First-principles data

Compound  System  Method  Result
otherwise adsorbate-free Si(001)-(2×1)  reaction BCl* → B* + Cl* (decomposition of an adsorbed fragment; the group's Cl moves to a surface Si atom that is two bonds from its site) bridging the two atoms of one dimer (Si and Si), A = 2.36 nm² per surface cell  r²SCAN+rVV10  zero-point correction to the activation barrier -0.02 eV; zero-point correction to the reaction energy -0.01 eV
hydroxylated α-cristobalite SiO2(101) with 4.9 single silanols per nm²  etch step (*CH2)(*O)2SiF + HF(g) + H2O(g) → (*O)2SiF2 + *CH3 + H2O(g) (HF breaking the Si-C back bond, with H2O as the proton's relay; CH2 in place of one of the site's O neighbours), surface area of 1.63 nm² per cell  r²SCAN+rVV10  zero-point correction to the activation barrier (from the adsorbed state) -0.08 eV; zero-point correction to the transition-state energy (relative to the separated reactants) 0.11 eV; zero-point correction to the co-adsorption energy of both molecules before reaction 0.19 eV; zero-point correction to the reaction energy (from the separated reactants to the separated products) 0.13 eV